Calculated properties

At the r²SCAN+rVV10 level, Y2Sc2AlN5 (C2/m) shows a volume of 12 Å³/atom. At the r²SCAN+SOC level, V3W3N4 (P4mm) shows a calculated band gap of 0.0 eV. According to HSE06, Ir-site Rh (RhIr) in Ba3IrC3N3 (P63/m) (1 in every 4 substituted) has a calculated widest gap near the Fermi level of 1.003 eV and a calculated gap between filled and empty levels of 1.003 eV. According to LDA, In2Au2Sn (P-3m1) has a density of states within about 0.2 eV of the Fermi level of 0.385 states/eV per atom.